{"formula": "rhombohedral O3SiZn", "sg": "R3m", "xc": "DFT (PBEsol)", "shear modulus (Hill average) [GPa]": 67.49, "Young's modulus (Hill average) [GPa]": 182.6, "elastic constant C11 [GPa]": 268.1, "elastic constant C12 [GPa]": 197.0}
{"formula": "tetragonal Al2Se4Zn", "sg": "P-42m", "case": "substitutional copper on the zinc site, 1 out of 8", "xc": "LC-ωPBE", "net spin moment of the cell [μB]": 1, "largest spin moment on one atom [μB]": 0.399}
{"formula": "monoclinic Ag2Al9Ca3", "sg": "C2/m", "case": "neutral calcium monovacancy (12-fold site), 28-atom supercell, elemental reference states", "xc": "HSE06 hybrid DFT", "remark": "doubtful: it includes the strain energy of another functional's geometry", "defect formation energy [eV]": 2.70}
{"formula": "Co2Ni2InSb", "sg": "P-6m2", "xc": "DFT (PBEsol)", "remark": "not the ground state", "density of states within about 0.4 eV of the Fermi level [states/eV per atom]": 1.005, "spin polarisation near the Fermi level [%]": -44.95, "largest spin moment on one atom [μB]": 1.027}
{"formula": "A15 SiV3", "case": "substitutional arsenic on the silicon site, 1 out of 8", "xc": "r2SCAN+SOC", "density of states within about 0.4 eV of the Fermi level [states/eV per atom]": 1.149}
{"formula": "YBiO4", "sg": "C2/c", "case": "(010) surface, 16.6 Å film", "xc": "MACE-MPA-0+D3(BJ) (machine-learned potential)", "surface energy [J/m2]": 1.44}
{"formula": "orthorhombic F3Tl", "sg": "Pnma", "case": "(010)-oriented surface, 7.1 Å thin film", "xc": "DFT (PBEsol)", "electron affinity [eV]": 7.48}
{"formula": "tetragonal AlFeGa", "sg": "I4mm", "case": "neutral antisite iron on the gallium sublattice, 27-atom host supercell", "xc": "HSE06 hybrid DFT", "remark": "doubtful: the moment doesn't fit the electron count, so bands are partly filled on this k-mesh", "computed gap between filled and empty levels [eV]": 0.000, "net spin moment of the cell [μB]": 4.5, "largest spin moment on one atom [μB]": 2.951}
{"formula": "orthorhombic Cu7Pt5", "sg": "Cmmm", "xc": "r2SCAN+rVV10", "remark": "doubtful: it includes the strain energy of another functional's geometry", "energy of formation [eV/atom]": -0.10}
{"formula": "cubic Al12Ru", "sg": "Im-3", "case": "(001)-oriented surface, 11.2 Å thin film", "xc": "TASK", "work function [eV]": 3.83}
{"formula": "orthorhombic As2Ga6P3Sb", "sg": "Pmm2", "case": "neutral antisite antimony on the phosphorus sublattice (site 2 of 3), 24-atom supercell, elemental reference states", "xc": "r2SCAN meta-GGA", "defect formation energy [eV]": 0.81}
{"formula": "trigonal CaO6Ru2", "sg": "P-31m", "case": "neutral antisite calcium on the ruthenium sublattice, 27-atom supercell, elemental reference states", "xc": "vdW-DF2", "remark": "doubtful: a missing or small moment may come from starting with too little spin, or none", "defect formation energy [eV]": -2.37}
{"formula": "monoclinic Br5SbSr4", "sg": "C2/m", "xc": "HSE06 hybrid DFT", "energy of formation [eV/atom]": -2.09}
{"formula": "tetragonal GaKPo2", "sg": "I4/mcm", "case": "(101)-oriented surface, 8.2 Å thin film", "xc": "DFT (PBEsol)", "computed smallest direct gap [eV]": 1.132}
{"formula": "SrMgGa", "sg": "Pnma", "xc": "DFT (PBEsol)", "volume [Å³/atom]": 26.5}
{"formula": "orthorhombic Ba2MgSi2Sr", "sg": "Pmc2_1", "xc": "r2SCAN meta-GGA", "volume [Å³/atom]": 31.9}